Computed values

compound & case & functional & remark & initial-state chemical shift of the Ga 1s binding energy from its mean in the defect-free film [eV] & initial-state Ga 1s core-level binding energy shift relative to the same atom in the defect-free structure [eV] \\
\hline
non-crystalline InGaZnO4 formed by cooling at 3 kelvin per picosecond & Ga atom (bonded to 4 O; 3.95 Å from the defect) at an O vacancy (charge +2; the missing O was bonded to 2 In, 1 Ga and 1 Zn; nearest metals In at 2.3 Å, Zn at 2.4 Å, In at 2.4 Å, Ga at 2.7 Å and Zn at 3.2 Å) & r²SCAN & not checked against measurements; a learned potential made the glass; without the cell's charged background, about 0.2 eV higher per unit of positive charge; with the core hole its sign may differ & 0.01 & 0.02 \\